Computed values

formula, space group, system, theory, remark, result
the gas-phase reaction Ba(EtCp)2 → Ba(EtCp) + EtCp, -, -, a collision-limit estimate on PBE0-D3(BJ), not checked against measurements, log10 of the upper-bound first-order rate constant (s⁻¹) in the high-pressure limit at 200 °C -19.0; log10 of the upper-bound first-order rate constant (s⁻¹) in the high-pressure limit at 300 °C -12.1; log10 of the upper-bound first-order rate constant (s⁻¹) in the high-pressure limit at 400 °C -7.2
reaction Mo(PhEt)* + O* → Mo* + cyclo[C(CH2CH3)(O)CHCHCHCHCH]* on Mo(110), -, PhEt: ethylbenzene, harmonic transition-state theory on optB88-vdW//rev-vdW-DF2, "the same calculation in rev-vdW-DF2 missed its lab check on barriers; the saddle is only one stage's, and another may be higher; the barrier may be far too high, as the path may not begin at the reactant's lowest pose; DFT didn't follow the whole path", "lg(k_f/s⁻¹) at 200 °C, site-normalised, unit coverages -18.2; lg(k_f/s⁻¹) at 300 °C, site-normalised, unit coverages -12.9; lg(k_f/s⁻¹) at 400 °C, site-normalised, unit coverages -9.1; 300 °C reverse rate constant per site at unit coverages, log10(k/s⁻¹) 3.5"
zircon-type ZrSiO4, -, "As_i center, in the lowest-energy configuration along its migration path", DFT-PBEsol, a rival form or path lies close; not checked against measurements, "P_min (q = -1, E_F at VBM), lowest principal value of the elastic dipole tensor P_ij (P > 0 for expansion) 14.9 eV; intermediate principal double-force moment of the defect (elastic dipole, positive = expansive), charge -1, Fermi level at the top of the valence band 19.5 eV; largest principal value of the elastic dipole tensor in charge state -1 with the Fermi level at the VBM (positive for lattice expansion) 23.7 eV"
low-density amorphous InGaZnO4 (4.75 g/cm³), -, "Zn atom (bonded to 4 O; 3.73 Å from the defect) at an O vacancy (charge 0; the missing O was bonded to 2 Ga and 1 Zn; nearest metals Ga at 2.1 Å, Ga at 2.4 Å, Zn at 2.6 Å, In at 3.6 Å and In at 3.6 Å)", LAK on r2SCAN geometries, such values missed their lab check; a learned potential made the glass, ⁶⁷Zn quadrupolar coupling constant C_Q -29.3 MHz
an extra Zn atom in porous organosilicate glass (SiCOH) with two methyl groups to three Si, -, mean over cells' lowest sites, DD-PBE0 on r2SCAN geometries, not checked against measurements; the glass is a bond-switching model, (+1/+2) thermodynamic transition level above the valence band edge 4.88 eV; (0/+1) thermodynamic transition level above the valence band edge 4.88 eV
"Ru(0001), with a quarter layer of O in hcp hollows (2×2)", -, "intact adsorbed iPrOH, coverage 0.99 per nm²", r2SCAN on r2SCAN+rVV10 geometries, -, surface work function in the presence of the adsorbate 4.24 eV
H2O2 + Ge(OH)(GeH3)(SiH3)2 reaction yielding H2O + Ge(OH)(SiH3)2(OGeH3) in water, -, "un-ionized molecules at 1 M in pure water, without explicit solvation", DLPNO-CCSD(T)/CBS//B3LYP-D4 plus ωB97M-V/SMD solvation, checked against only a few measurements, free energy of reaction ΔG_r (T = 25 °C) -365.7 kJ/mol
AlN, P63mc, "Sb on N's site at the I2 stacking fault on (0001), charge 0", PBEsol on r2SCAN geometries, not checked against measurements, "ΔE_seg (site adjacent to the fault plane, nearest position, negative = segregation favored) -0.400 eV"
m-hafnium oxide, -, "F_i-F_O associate, charge -1, spin 1/2, on the O site with 3 Hf at a mean 2.08 Å, about C1 symmetry, nucleus: O with 4 Hf at 2.13 to 2.23 Å, 2.23 Å from the atom with the most spin", DFT-HSE06, -, oxygen-17 hyperfine interaction tensor eigenvalue closest to zero 0.26 MHz; oxygen-17 hyperfine interaction tensor eigenvalue with the middle absolute value -0.47 MHz; largest-magnitude principal value of the ¹⁷O hyperfine tensor -12.6 MHz; A_iso^core(¹⁷O) 2.39 MHz
monoclinic zirconia, "P21/c, #14", Li_Zr center, G0W0@r2SCAN + r2SCAN relaxation energies, a charge may not be stable; the host's gap may be too narrow; the carriers probably lie mostly on the host's atoms; not converged with the cell's size; not checked against measurements, (0/+1) thermodynamic transition level above the valence band edge 1.67 eV; (-1/0) thermodynamic transition level above the valence band edge 1.15 eV
"hydroxylated α-cristobalite SiO2(101) (single silanols, 4.9 OH/nm²)", -, "reaction O-SiH2(NEt2)* + NH2 → O-SiH2(NEtCHMe)* + NH3 (hydrogen abstraction by a radical; following O-H* + SiH2(NEt2)2 → O-SiH2(NEt2)* + HNEt2; the grafted Si is bonded to one O of the surface), cell area 1.63 nm²", HSE06-D3(BJ)//r2SCAN+rVV10, -, E_LUMO of the reacted slab vs. vacuum (any gas-phase product removed) -1.20 eV
"OH/H-terminated Si(100)-(2×1) (one of each per dimer, all OH on the same side of the dimer row)", -, "C atom (in C2H4O2; bonded to 3 H and C) of reacted acetic acid (inserted into a surface Si-Si bond), adsorbate coverage of 0.85 per nm²", PBEsol ΔSCF on r2SCAN+rVV10 geometries, other products may be lower, carbon 1s ionisation energy referred to the adsorbate-free surface's vacuum level after calibration against a single measured line 289.57 eV
amorphous InGaZnO_x (In/Ga/Zn molar ratio 4/2/3), -, "O atom (bonded to 3 In; 2.79 Å from the defect) at interstitial H (charge -1; as a hydroxyl; nearest metals Zn at 2.4 Å, In at 2.6 Å, In at 2.6 Å, In at 3.0 Å and In at 3.0 Å)", LAK on r2SCAN geometries, "such values missed their lab check; a learned potential made the glass; it may ionize in a larger cell; metals trap two of the electrons, and in HSE06 such forms are almost never as stable as charge +1; includes a lasting rearrangement of the glass", ¹⁷O quadrupole coupling constant (C_Q) 4.99 MHz
surface reaction SiHCl3* → SiCl3* + H* on the Ni-terminated δ-Ni2Si(100) surface (axes b < a < c), -, -, harmonic transition-state theory on r2SCAN+rVV10//rev-vdW-DF2, the same calculation in rev-vdW-DF2 missed its lab check on barriers; it probably has a faster way to split, "base-10 logarithm of the forward reaction rate constant in s⁻¹ at 200 °C 12.7; base-10 logarithm of the forward reaction rate constant in s⁻¹ at 300 °C 12.8; base-10 logarithm of the forward reaction rate constant in s⁻¹ at 400 °C 12.9; 300 °C reverse rate constant per site at unit coverages, log10(k/s⁻¹) 10.5; log10 of the reaction probability per incident gas molecule at 300 °C 0.0"
am-In2O3, -, "O atom (neighbours In at 2.17 Å (which has 5 O), In at 2.22 Å (5 O), In at 2.28 Å (4 O), In at 2.32 Å (6 O); 3.64 Å from the defect) at an O vacancy (charge 0; the missing O was bonded to 3 In; nearest metals In at 1.5 Å, In at 1.8 Å, In at 3.0 Å, In at 3.6 Å and In at 3.7 Å), 1 eV line broadening, absolute energy scale set by the measured peak of ZnO", r2SCAN with a full core hole, not checked against measurements; a learned potential made the glass, O K-edge XAS peak cross-section (1st of 2 peaks) 1.17 Mb; cross section at the 2nd of 2 maxima in the O K-edge NEXAFS 0.81 Mb
gas-phase electron-impact dissociative ionization CoF2(OH) + e⁻ → F⁺ + CoF(OH) + 2e⁻, -, -, r2SCAN-D4//ωB97X-D3(BJ), not checked against measurements, thermochemical reaction threshold ΔE(0 K) 21.25 eV
zinc-blende SiGe, F-43m, "Sn on Ge's site, an ordered alloy, in its lowest form at each charge", DFT-r2SCAN, the same atoms are lower as another defect; not checked against measurements, "principal value of the isotropic elastic dipole tensor, P, for q = 0 (positive = expansive) 5.7 eV"
wurtzite ZnO with Ca on 25% of the cation sites, -, "(0001) film at -3% biaxial strain, one quasi-random Zn36Ca12O48 cell", DFT-PBEsol, not checked against measurements, a-axis lattice parameter 3.264 angstrom; c-axis lattice parameter 5.444 angstrom
CH3CH2CH2CH2 adsorbed on Ir(211), -, -, RPBE//rev-vdW-DF2, the same calculation in rev-vdW-DF2 missed its lab check, formation energy relative to CH4(g) and H2(g) 2.75 eV
"EtSH adsorbed on hydroxylated wurtzite ZnO(10-10), with 3.0 terminal OH, 3.0 bridging OH and 3.0 H2O per nm²", -, "non-dissociative adsorption, θ = 0.75 nm⁻²", r2SCAN+rVV10, "at best metastable, as a reacted form is lower in r2SCAN+rVV10", "shortest H-bond distance r(H···O), adsorbate S-H donor 2.28 angstrom"
niobium arsenide (NbAs), "I41md, #109", "isolated [100] wire in vacuum, 0.81 nm in diameter,, 10 atoms per unit cell, composition Nb5As5", DFT-r2SCAN, not checked against measurements, E − E_bulk per atom at 0 K 0.849 eV atom⁻¹; excess energy per unit nominal surface area at 0 K 1.55 J m-2
*Si3H8 → *SiH3SiHSiH3 + *H on NiSi2(111) (Si-terminated), -, -, harmonic transition-state theory on rev-vdW-DF2, this method missed its lab check on barriers, "base-10 logarithm of the forward reaction rate constant in s⁻¹ at 200 °C 7.9; base-10 logarithm of the forward reaction rate constant in s⁻¹ at 300 °C 8.7; base-10 logarithm of the forward reaction rate constant in s⁻¹ at 400 °C 9.3; 300 °C reverse rate constant per site at unit coverages, log10(k/s⁻¹) 2.2; log10 of the reaction probability per incident gas molecule at 300 °C -3.5"
the reaction CH3CHCHC* → CH3CCHC* + H* on Ni/Si-terminated NiSi(010) (axes b < a < c), -, -, optB88-vdW//rev-vdW-DF2, not checked against measurements, energy of reaction with all species adsorbed separately 0.12 eV
pair of neutral Cl and Tl atoms in vacuum, -, "lowest electronic state found, relative to the separated-atom limit", scalar-relativistic r2SCAN, not checked against measurements, interaction energy at a separation of 0.7 Å 660.6 eV; interaction energy at a separation of 0.8 Å 398.6 eV; interaction energy at a separation of 0.9 Å 246.6 eV